Simulation summary

Within optB88-vdW on rev-vdW-DF2 geometries, an ordered monolayer of the thiol C11H24S (R-SH → RS* + ½ H2, R = undecyl) on pristine Cu(111) (remark: not checked against measurements; without the metal adatoms that real thiolates bind; a small difference, which magnifies errors) is found to have a differential reaction energy per molecule from 3.64 to 4.55 molecules/nm² (negative = favorable) of -2.3 eV and a differential reaction energy per molecule from 4.55 to 5.21 molecules/nm² (negative = favorable) of -2.3 eV.